We ran r²SCAN on Y6Co2Ga in Immm and found that its shear modulus is 29 GPa and its modulus of elasticity is 74 GPa.

We ran r²SCAN+rVV10 on MgAuIn in P-62m and found that its shear modulus is 29 GPa and its modulus of elasticity is 77 GPa.